unsupported (0001) nanosheet of 6 cation layers taken from the wurtzite polymorph of GaN (P6_3mc), (2×2) surface cell, NH2⁻ on the positive face and H⁺ on the negative face, 1 of each added per 35 Å² / r2SCAN+rVV10 (remark: not checked against measurements; without spin, though a triplet is lower in r2SCAN+rVV10; it may have no barrier to the lower form; only metastable) / bulk-normalized polar displacement at the slab center (component along the bulk polarization): 92 % / magnitude of the in-plane cation–anion polar displacement at the film center: 0.000 Å / polar shift of the cation sublattice against the anion sublattice at the slab center, toward the positive face: 0.586 Å